DFT results

Mn5CoSn6 in Immm was studied in PBEsol, where its formation energy from the elements equals -0.05 eV/atom.
Within vdW-DF3-opt1, ordered SrRhGe₀.₅Si₀.₅ in P4mm (-2% biaxial strain in the (001) plane) is found to have a V/N of 23.2 Å³ per atom.
Cu3BiSe4 in P-43m was studied in r2SCAN-L, where its D(E) averaged from about 0.2 eV below to about 0.2 eV above EF equals 0.694 states/eV per atom.
HfFeAuSi₂ in I4̄m2 was studied in RPA@r2SCAN (remark: doubtful: it includes the strain energy of another functional's geometry), where its formation energy from the elements equals -0.21 eV/atom.
Within r²SCAN, CuSiBiS in R3m is found to have a strong optical absorption onset E_onset at 10 μm⁻¹ of 1.621 eV, a reflectance R at λ = 589 nm of 38.83 %, a n at 589 nm of 3.933, an optical extinction coefficient at a wavelength of 589 nm of 1.175, a n at 193 nm of 1.835 and an optical extinction coefficient at a wavelength of 193 nm of 2.064.
ordered Ba₀.₅Sr₀.₂₅Ca₀.₂₅Se₀.₇₅S₀.₂₅ in C2/m (C2/m order with 50% unlike pairs) was studied in TPSSh (remark: doubtful: it includes the strain energy of another functional's geometry), where its ΔE vs. Pm order equals 8.809 meV atom⁻¹.
Within r2SCAN+D3(BJ), ZrTiVTe6 in Cm (remark: not the ground state) is found to have a D(E) averaged from about 0.2 eV below to about 0.2 eV above EF of 0.374 states/eV per atom, a spin polarization around the Fermi energy of 43.38 % and a largest atomic spin magnetic moment of 1.860 Bohr magnetons.
Within PBEsol, RuAl₃ in P6₃/mmc is found to have a V/N of 15.2 Å³ per atom.